Calculations on Ti1 Zn4 Zr1 (F4̄3m, cubic) (+1.5% biaxial strain in the (001) plane) with PET-OMat-S (machine-learned potential) (remark: without LO-TO splitting) yield a highest zone-center phonon of 278 cm-1.
With PET-MAD-S 1.6 (machine-learned potential), we obtain for Ca6Se3O2 (C2/m) (remark: without LO-TO splitting) a highest zone-center phonon of 307 cm-1.
Calculations on SrMgCu2Hg2 (P-3m1) with DFT-PBEsol (remark: without LO-TO splitting) yield a highest zone-center phonon of 205 cm-1.
With PET-OMat-S (machine-learned potential), we obtain for Hf3 Sn2 Zr1 (P4̄m2, tetragonal) (remark: without LO-TO splitting) a highest zone-center phonon of 210 cm-1.
With DFT-PBEsol, we obtain for Sn7Se5Te2 (R-3m) (+4.5% shear strain between [11-20] and [0001]) (remark: without LO-TO splitting) a highest zone-center phonon of 158 cm-1.
Calculations on NaSbSe2 (R-3m) (-0.75% biaxial strain in the (11-20) plane) with DFT-HSE06 (remark: without LO-TO splitting) yield a highest zone-center phonon of 197 cm-1.
With DFT-PBEsol, we obtain for Mg1 O3 Zn2 (I4̄m2, tetragonal) (-0.75% biaxial strain in the (110) plane) (remark: without LO-TO splitting) a highest zone-center phonon of 579 cm-1.
Calculations on Ge1 P4 Si1 Zn2 (I4̄2m, tetragonal) with DFT-r2SCAN (remark: without LO-TO splitting) yield a highest zone-center phonon of 487 cm-1.